DFT results

PBEsol run on orthorhombic Ag5 Cl2 P1 S4 (Amm2), +2.25% shear strain between [001] and [100] finished: E_strained − E_unstrained = 0.420 meV/atom, shearing stress = 0.296 GPa
RPBE run on monoclinic Co1 Cu1 N4 Sr4 (C2/m), +1% biaxial strain in the (001) plane, other dimensions held finished: E_strained − E_unstrained = 1.838 meV/atom, avg. in-plane stress (+ = tension) = 1.497 GPa
SevenNet-l3i5 (machine-learned potential) run on monoclinic potassium hexabromostannate, -0.5% biaxial strain in the (001) plane (remark: doubtful: it relaxed to a cell whose proportions differ from the given one's by over 8%) finished: E_strained − E_unstrained = 0.036 meV/atom, avg. in-plane stress (+ = tension) = -0.027 GPa
PET-OMAD-S (machine-learned potential) run on beta-silicon nitride (P6_3/m), -2.25% biaxial strain in the (10-10) plane finished: E_strained − E_unstrained = 15.19 meV/atom, avg. in-plane stress (+ = tension) = -10.59 GPa